Crystal	Symmetry	Functional	Remark	Energy relative to the composition-weighted average of Ti4PdPt3Sn4 and Ti4PdPt3Si4 in their P-43m forms [meV atom⁻¹]
Ti4PdPt3Sn2Si2	Cmm2	PBE0	doubtful: it includes the strain energy of another functional's geometry	27.04